Computed values

[r2SCAN+rVV10] Ga3Mo4Se10S (P321): shear modulus = 18 GPa, modulus of elasticity = 47 GPa
[r²SCAN] Ge2 Ru2 Sc1 (I4/mmm, tetragonal): shear modulus = 49 GPa, modulus of elasticity = 134 GPa
[PBEsol] Ag1 Ca2 N1 (Cmcm, orthorhombic): shear modulus = 33 GPa, modulus of elasticity = 83 GPa
[r2SCAN+U] Bi1 Cu1 O2 (Pbca, orthorhombic): shear modulus = 21 GPa, modulus of elasticity = 53 GPa